* CdSe(110) (F$\bar{4}$3m)/CuInTe$_2$(110) (I$\bar{4}$2d) heterojunction: r²SCAN+rVV10 with dielectric-dependent hybrid r²SCAN band edges hole barrier from CdSe into CuInTe$_2$ -1.33 eV
* LaYO$_3$(110) (Pnma)/NiPS$_3$(001) (C2/m) heterojunction: r²SCAN+rVV10 with HSE06 band edges hole barrier from LaYO$_3$ into NiPS$_3$ 0.95 eV, electron barrier from NiPS$_3$ into LaYO$_3$ 4.31 eV
* BaAl$_2$O$_4$(10$\bar{1}$0) (P6$_3$22)/FeAs$_2$(010) (Pnnm) heterojunction: r²SCAN+rVV10 with HSE06 band edges hole barrier from BaAl$_2$O$_4$ into FeAs$_2$ -2.26 eV, electron barrier from FeAs$_2$ into BaAl$_2$O$_4$ 2.05 eV
* Pnma SrZnO2(101) on P-4m2 InGaSb2(100) [zincblende (110)]: r²SCAN+rVV10 with HSE06 band edges hole barrier from SrZnO$_2$ into InGaSb$_2$ -1.62 eV, electron barrier from InGaSb$_2$ into SrZnO$_2$ 2.13 eV